DFT results

Crystal; Space group; Theory; Remark; Result
Ca4NiO5 (calcium nickel oxide); Pmn21, No. 31; r²SCAN+U; -; "largest atomic moment 1.65 μB; magnetisation 0.00 T; lead of parallel spins over the best other order -9 meV per magnetic atom"
Cs40Na10CrAg9Bi20; P-1, No. 2; r²SCAN; the magnetic order is undecided; "largest atomic moment 4.16 μB; magnetisation 0.02 T; lead of parallel spins over the best other order 0.0 meV per magnetic atom"
TiMn3RuP4 (titanium manganese ruthenium phosphide); P21/m, No. 11; r²SCAN+rVV10; -; "largest atomic moment 3.24 μB; magnetisation 0.00 T; size of the spin polarisation at Fermi level 0.00 %; lead of parallel spins over the best other order -72 meV per magnetic atom"
Mn2Co4Ga; P4mm; r²SCAN; -; "largest atomic moment 3.42 μB; magnetisation 1.70 T; size of the spin polarisation at Fermi level 9 %; lead of parallel spins over the best other order 10 meV per magnetic atom"